Calculated properties

Mn4GaC2As(11-20) surface (P-6m2), film thickness 4.4 Å; hybrid DFT (HSE06); net spin moment: 1.50 μB/atom
Hf2Mn3Fe, (10-10) thin film, slab thickness of about 12 Å, surface indexed in the ordered cell; DFT-PBEsol; net spin moment: 0.64 μB/atom
Mn2FePtNi6Pd2 (P1); r2SCAN+rVV10; net spin moment: 1.34 μB/atom
Ag2FeSnSe2S2 (Pc); DFT-PBEsol (remark: not the ground state); net spin moment: 0.50 μB/atom